Computed values

Within RPA, orthorhombic nickel(II) sulfate [Cmcm] (at the r2SCAN+U geometry) is found to have a cohesive energy per atom of 4.17 eV/atom.
monoclinic Re4Si7 [Cm] was studied in r2SCAN, where its cohesive energy per atom equals 6.07 eV/atom.
Experimentally, VCl3 (R-3) has a cohesive energy of 3.76 eV per atom (heats of formation). Within r2SCAN, rhombohedral vanadium(III) chloride [R-3] is found to have a cohesive energy per atom of 3.76 eV/atom.
Within r2SCAN+rVV10, tetragonal NaInTe2 [I4/mcm] is found to have a cohesive energy per atom of 2.93 eV/atom.
cubic STO (single point on the r2SCAN geometry) was studied in AFQMC, where its cohesive energy per atom equals 6.34 eV/atom.
Within r2SCAN, orthorhombic La3Ni [Pnma] is found to have a cohesive energy per atom of 4.27 eV/atom.
Within r2SCAN+rVV10, tetragonal Cd12Ge17B8O58 [P-4] is found to have a cohesive energy per atom of 5.11 eV/atom.
Within RPA, orthorhombic platinum silicide [Pnma] (single point on the r2SCAN geometry) is found to have a cohesive energy per atom of 5.65 eV/atom.
L10 NbIr was studied in r2SCAN, where its cohesive energy per atom equals 7.37 eV/atom.
Within r2SCAN+rVV10, hexagonal Ni2Mo3O8 [P6_3mc] is found to have a cohesive energy per atom of 5.75 eV/atom.
orthorhombic ferrous orthosilicate [Pnma] was studied in r2SCAN, where its cohesive energy per atom equals 5.63 eV/atom.
monoclinic tantalum pentachloride [C2/m] was studied in r2SCAN, where its cohesive energy per atom equals 3.97 eV/atom.
Within r2SCAN, C15 ZrCr2 [Fd-3m] is found to have a cohesive energy per atom of 4.10 eV/atom.
Within r2SCAN+rVV10, scheelite-type sodium periodate is found to have a cohesive energy per atom of 3.08 eV/atom.
Within r2SCAN+rVV10, cubic calcium hexaboride [Pm-3m] is found to have a cohesive energy per atom of 6.19 eV/atom.
As measured, Mn3O4 (I41/amd) has a cohesive energy of 3226.6 kJ/mol (298 K). Within r2SCAN+rVV10, Mn3O4 [I41/amd] is found to have a cohesive energy per atom of 5.24 eV/atom.